DFT results

Compound & Case & Theory & Remark & Center-to-ligand Ni-H separation [Å] & Center-to-ligand Ni-N separation [Å] & θ_H-Ni-N [°] & Bond angle ∠(N–Ni–N) [°] \\
\hline
gaseous NiH(iPr-amd)⁺ & quartet, cation of: (N,N'-diisopropylacetamidinato)hydridonickel & ωB97X-D3(BJ) & a ground state's spin is unsure & 1.516 & 2.013 & 122 & 65 \\